First-principles data

Within transition-state theory on optB88-vdW//r2SCAN+rVV10, MoO2Cl2 adsorbed on a full inhibitor layer of (dimethylamino)trimethylsilane (bound by SiMe3(NMe2) + H* → SiC3H9* + C2H7N; 2.7 per nm²) on amorphous WO3 with an OH density of 4.1 nm⁻², as a model of native W oxide (1.46 nm² periodic slab, gas held at 10 Pa) (remark: not checked against measurements; one patch of a glass that a learned potential made; with estimated vibrations) is found to have a log10 of the equilibrium fractional coverage by the intact molecule, ignoring reactions (400 °C) of -9.4.
Tetrakis(dimethylamido)hafnium adsorbed on a full inhibitor layer of butylphosphonic acid (bound by BuPO3H2 → PC4H10O3* + ½ H2; 5.4 per nm²) on bare W(110) (1.48 nm² cell, gas at 10 Pa) was studied in transition-state theory on r2SCAN+rVV10 (remark: not checked against measurements; with estimated vibrations), where its log10 of the equilibrium fractional coverage by the intact molecule, ignoring reactions (250 °C) equals -9.4.
TiBr4 adsorbed on a full inhibitor layer of (dimethylamino)trimethylsilane (bound by SiMe3(NMe2) + H* → SiC3H9* + C2H7N; 0.7 per nm²) on SiOCH model surface of methylated a-SiO2 (2.8 Si-CH3/nm², 1.4 OH/nm²) (1.45 nm² periodic slab, gas held at 10 Pa) was studied in transition-state theory on HSE06-D3(BJ)//r2SCAN+rVV10 (remark: not checked against measurements; one patch of a glass that a learned potential made; the slab may have a lower form; with estimated vibrations), where its log10 of the equilibrium fractional coverage by the intact molecule, ignoring reactions (400 °C) equals -8.2.
Acetone adsorbed on bare Cu(111) (0.88 nm² cell, gas at 10 Pa) was studied in transition-state theory on r2SCAN+rVV10, where its log10 of the equilibrium fractional coverage by the intact molecule, ignoring reactions (250 °C) equals -6.1.
Bis(2,4-dimethylpentadienyl)ruthenium adsorbed on amorphous HfO2 with 6.7 OH per nm² (1.19 nm² cell, gas at 10 Pa) was studied in transition-state theory on r2SCAN+rVV10 (remark: not checked against measurements; one patch of a glass that a learned potential made), where its log10 of the equilibrium fractional coverage by the intact molecule, ignoring reactions (250 °C) equals -0.7.
HfCl4 adsorbed on a full inhibitor layer of bis(dimethylamino)dimethylsilane (bound by SiMe2(NMe2)2 + H* → SiC4H12N* + C2H7N; 2.0 per nm²) on β-Si3N4(0001) with surface group densities of 6.0 nm⁻² (OH) and 6.0 nm⁻² (NH) (1.50 nm² periodic slab, gas held at 10 Pa) was studied in transition-state theory on HSE06-D3(BJ)//r2SCAN+rVV10 (remark: not checked against measurements; the slab has a lower form; with estimated vibrations), where its log10 of the equilibrium fractional coverage by the intact molecule, ignoring reactions (250 °C) equals -5.7.
Within transition-state theory on r2SCAN+rVV10, MoO2Cl2 adsorbed on a full inhibitor layer of ethanethiol (bound by EtSH + OH* → C2H5S* + H2O; 4.5 per nm²), less one molecule per cell, on a-Al2O3 with an OH site density of 7.2 sites/nm² (1.11 nm² periodic slab, gas held at 10 Pa) (remark: not checked against measurements; one patch of a glass that a learned potential made; the slab has a lower form; with estimated vibrations) is found to have a log10 of the equilibrium fractional coverage by the intact molecule, ignoring reactions (400 °C) of -5.3.
Within transition-state theory on rev-vdW-DF2//r2SCAN+rVV10, dicarbonyl(methylcyclopentadienyl)(nitrosyl)molybdenum adsorbed on bare C54-phase TiSi2(001) (1.57 nm² periodic slab, gas held at 10 Pa) (remark: not checked against measurements; the adsorbed molecule has a nearly broken bond; the slab has a lower form) is found to have a log10 of the equilibrium fractional coverage by the intact molecule, ignoring reactions (250 °C) of 0.0.
Within transition-state theory on rev-vdW-DF2//r2SCAN+rVV10, bis(dimethylamino)dimethylsilane adsorbed on TiN(100) (clean surface) (1.16 nm² periodic slab, gas held at 10 Pa) (remark: not checked against measurements) is found to have a log10 of the equilibrium fractional coverage by the intact molecule, ignoring reactions (250 °C) of -6.0.
Mo(CO)6 adsorbed on a-InGaZnO4 with an OH site density of 6.9 sites/nm² (1.16 nm² periodic slab, gas held at 10 Pa) was studied in transition-state theory on HSE06-D3(BJ)//r2SCAN+rVV10 (remark: not checked against measurements; one patch of a glass that a learned potential made; the slab has a lower form), where its log10 of the equilibrium fractional coverage by the intact molecule, ignoring reactions (250 °C) equals -5.8.
Within transition-state theory on rev-vdW-DF2//r2SCAN+rVV10, MoCl5 adsorbed on a full inhibitor layer of (dimethylamino)trimethylsilane (bound by SiMe3(NMe2) + H* → SiC3H9* + C2H7N; 2.5 per nm²) on amorphous Si2N2O substrate exposing 1.7 NH2, 3.4 OH and 3.4 NH sites per square nanometer (1.18 nm² periodic slab, gas held at 10 Pa) (remark: not checked against measurements; one patch of a glass that a learned potential made; the slab has a lower form; with estimated vibrations) is found to have a log10 of the equilibrium fractional coverage by the intact molecule, ignoring reactions (400 °C) of -9.6.
Within transition-state theory on rev-vdW-DF2//r2SCAN+rVV10, bis(2,4-dimethylpentadienyl)ruthenium adsorbed on amorphous MoO3 with 4.1 OH per nm² (a model of molybdenum's native oxide) (1.46 nm² cell, gas at 10 Pa) (remark: not checked against measurements; a structure isn't fully relaxed; includes a surface proton's move; its electronic state is in doubt; one patch of a glass that a learned potential made; with estimated vibrations) is found to have a log10 of the equilibrium fractional coverage by the intact molecule, ignoring reactions (250 °C) of -5.8.
Within transition-state theory on r2SCAN+rVV10, HfCl4 adsorbed on a full inhibitor layer of methanesulfonic acid (bound by MeSO3H → CH3SO3* + ½ H2; 5.7 per nm²), less one molecule per cell, on bare Ru(0001) slab (1.57 nm² periodic slab, gas held at 10 Pa) (remark: not checked against measurements; a better pose may have been missed; the inhibitors move aside, over an unknown barrier; with estimated vibrations) is found to have a log10 of the equilibrium fractional coverage by the intact molecule, ignoring reactions (250 °C) of -0.4.
Within transition-state theory on optB88-vdW//r2SCAN+rVV10, PCl3 adsorbed on germanium (100) surface, 2×1 dimer reconstruction, with one hydrogen atom on each dimer atom (1.28 nm² periodic slab, gas held at 10 Pa) (remark: not checked against measurements) is found to have a log10 of the equilibrium fractional coverage by the intact molecule, ignoring reactions (250 °C) of -9.0.
Within transition-state theory on rev-vdW-DF2//r2SCAN+rVV10, Mo(C6H6)2 adsorbed on a full inhibitor layer of (dimethylamino)trimethylsilane (bound by SiMe3(NMe2) → SiC5H14N* + ½ H2; 2.0 per nm²) on bare Mo(110) slab (1.54 nm² periodic slab, gas held at 10 Pa) (remark: not checked against measurements; a structure isn't fully relaxed; with estimated vibrations) is found to have a log10 of the equilibrium fractional coverage by the intact molecule, ignoring reactions (250 °C) of -8.0.
Within transition-state theory on rev-vdW-DF2//r2SCAN+rVV10, ethanol adsorbed on a-Ta2O5 with an OH site density of 4.7 sites/nm² (1.27 nm² periodic slab, gas held at 10 Pa) (remark: not checked against measurements; one patch of a glass that a learned potential made; the slab has a lower form) is found to have a log10 of the equilibrium fractional coverage by the intact molecule, ignoring reactions (250 °C) of -3.6.
Tricarbonyl(trimethylenemethane)ruthenium adsorbed on a full inhibitor layer of acetic acid (bound by AcOH + OH* → C2H3O2* + H2O; 4.1 per nm²), less one molecule per cell, on a-TiO2 with an OH site density of 4.1 sites/nm² (1.46 nm² periodic slab, gas held at 10 Pa) was studied in transition-state theory on rev-vdW-DF2//r2SCAN+rVV10 (remark: not checked against measurements; one patch of a glass that a learned potential made; with estimated vibrations), where its log10 of the equilibrium fractional coverage by the intact molecule, ignoring reactions (250 °C) equals -7.8.